Crystal	Symmetry	Functional	Mixing energy relative to Zr₃Se₂ and Zr₃S₂ in the I4/mmm structure [meV atom⁻¹]
Zr₃SeS	Cmcm	r²SCAN+rVV10	16.11